Calculated properties

1. ordered In0.75Al0.25Sb (space group Cm): r2SCAN lattice constant a 29.91 Å, lattice constant b 4.567 Å, lattice constant c 7.912 Å
2. WNi6Ga (space group P4/mmm): r2SCAN lattice constant a 3.572 Å, lattice constant c 7.120 Å, density 11.07 g/cm³, mean distance to the nearest neighbour 2.518 Å, mean distance from W to its 12 nearest neighbours 2.519 Å